First-principles data

Task: estimate the rev-vdW-DF2 result for dissociation of adsorbed Si$_2$H$_6$ into 2 SiH$_3$* on Ni/Si-terminated NiSi(111) precovered with 2.6 PF$_3$ nm⁻² (1.16 nm² cell) (remark: the surface itself rearranges; the layer rearranges into a higher form than its reference, and a lower one may exist).
Answer: r‡(Si–Si), breaking bond 2.65 Å, rigid-slab imaginary frequency at the first-order saddle point, given as a positive number 162 cm⁻¹, net charge on the adsorbate at the saddle point (Bader partitioning) 0.13 e and ZPVE correction to the forward barrier height -0.07 eV

Task: estimate the rev-vdW-DF2 result for the reaction Si2H6* → 2 SiH3* on Ru/Si-terminated CsCl-type RuSi(110) precovered with 14.4 Si per nm² (0.97 nm² cell) (remark: the surface itself rearranges).
Answer: r‡(Si–Si), breaking bond 2.62 Å, rigid-slab imaginary frequency at the first-order saddle point, given as a positive number 211 cm⁻¹, net charge on the adsorbate at the saddle point (Bader partitioning) -0.15 e and ZPVE correction to the forward barrier height -0.04 eV